[LDA] monoclinic Hf0.5Zr0.5O2 (P21/c), lattice-matched to the polar phase's (101) plane under +3% biaxial strain, own minimum-energy orientation, cation disorder from a single Hf16Zr16O64 SQS (remark: not checked against measurements): ⟨ε^S⟩, static relative permittivity = 18.7, static permittivity normal to the film (at fixed strain, with its long axis at about 45° to the film's normal, its twofold axis in the film's plane and the normal within its obtuse angle) = 19.9, average high-frequency dielectric constant ε∞ = 5.27, minimum principal static dielectric constant (clamped, constant strain) = 15.8, intermediate principal value of the clamped static dielectric tensor = 19.0, greatest principal value of the static relative permittivity tensor at zero strain change = 21.2